When tetragonal V$_{3}$Mn$_{5}$NiGa$_{3}$ (I$\bar{4}$m2) is calculated with DFT (r2SCAN), the net magnetic moment μ is 0.83 Bohr magnetons per atom.

When orthorhombic SnGeSiS$_{6}$ (Fdd2) is calculated with r2SCAN+rVV10, the net magnetic moment μ is 0.00 Bohr magnetons per atom.